Computed values

formula & system & theory & ionization energy [eV] \\
\hline
cerussite (PbCO₃) & (010) slab, film 7.7 angstroms in thickness & HSE06@PBE & 7.94 \\